DFT results

Compound & Symmetry & Theory & (ρλ)_max (worst transport axis) [×10⁻¹⁶ Ω m²] \\
\hline
GaCu$_{2}$Pt$_{4}$ & P1 & r2SCAN & 28.0 \\
Pd5AuAs & P4/mmm & r2SCAN & 16.7 \\
AgTi$_{4}$Si$_{4}$ & C2/m & r2SCAN & 25.5 \\
AgMgCa & P$\bar{6}$2m & r2SCAN & 16.4 \\